{"compound": "Mg2HfSiO6", "space_group": "No. 146", "method": "SevenNet-0+D3(BJ) (machine-learned potential)", "E_form [eV per atom]": -3.02}
{"compound": "RuIrGeSi", "space_group": "No. 99", "system": "+0.5% biaxial strain parallel to (001)", "method": "r²SCAN", "V/N [Å³ per atom]": 13.6}
{"compound": "SnGeRhVTe6", "system": "nanosheet, biaxial in-plane strain ε = +2.4%", "method": "HSE", "remark": "doubtful", "electron affinity [eV]": 4.34}
{"compound": "HfSn2S3Se3", "space_group": "No. 8", "method": "r2SCAN+rVV10", "E_form [eV per atom]": -0.87}
{"compound": "AlGaO3", "space_group": "No. 161", "system": "-2% biaxial strain parallel to (11-20)", "method": "MACE-MPA-0 (machine-learned potential)", "E_strain [meV per atom]": 9.859, "mean biaxial stress (tension positive) [GPa]": -8.730}
{"compound": "rock-salt ZnO", "method": "GGA-PBEsol", "ρ [g/cm^3]": 6.923, "mean NN distance [Å]": 2.137, "cell length a [Å]": 4.274, "mean distance d_avg of the 6 nearest atoms from the Zn site [Å]": 2.137, "expt.": "density 6.91 g/cm³ (rock salt), a = 4.28 Å (rock salt, high-pressure allotrope)"}
{"compound": "BeHgS2", "space_group": "No. 160", "method": "MACE-MPA-0 (machine-learned potential)", "C44 [GPa]": 23.44, "Poisson's ratio νH in the Hill approximation": 0.326, "polycrystalline longitudinal sound velocity [km s⁻¹]": 4.092, "transverse elastic wave velocity in the polycrystal [km s⁻¹]": 2.079, "Debye temperature derived from elastic moduli [K]": 254.8}
{"compound": "B2 TiAu", "method": "GGA-PBEsol", "bulk elastic modulus [GPa]": 150}
{"compound": "Zn3S2Te", "space_group": "No. 156", "method": "DFT-LDA", "remark": "doubtful: the gap is so narrow that the bands may be inverted", "electron effective mass [m0]": 0.11}
{"compound": "FeCo2NiB2", "space_group": "No. 8", "method": "RPBE", "net spin moment [μ_B/atom]": 0.65}
{"compound": "EuTlSSe", "space_group": "No. 160", "method": "r²SCAN", "remark": "doubtful: it includes the strain energy of another functional's geometry", "E_form [eV per atom]": -1.41}
{"compound": "NaInW2O8", "space_group": "No. 13", "system": "ordered P2/c structure with 0% unlike-atom pairs", "method": "GGA-PBEsol", "E_form [eV per atom]": -2.11}
{"compound": "Hg4SSe3", "space_group": "No. 6", "method": "DFT-LDA", "remark": "doubtful: it includes the strain energy of another functional's geometry", "E_form [eV per atom]": -0.18}
{"compound": "Sb2Ni2Al2O9", "space_group": "No. 55", "method": "PBE+U", "V/N [Å³ per atom]": 13.1}
{"compound": "HfIr3", "space_group": "Pm-3m", "method": "r2SCAN+rVV10", "N(E) within ~0.2 eV of EF [states/eV per atom]": 0.636, "mean Fermi velocity ⟨vF⟩ [10⁵ m/s]": 5.177, "G_VRH [GPa]": 174.6, "modulus of elasticity (Hill average) [GPa]": 440.9, "C11 [GPa]": 462.0, "C12 [GPa]": 234.1}
{"compound": "CsPbI2Br", "space_group": "No. 47", "system": "optimization started from an orthorhombic Pmmm cell", "method": "revPBE", "remark": "doubtful: it includes the strain energy of another functional's geometry", "E_form [eV per atom]": -1.10}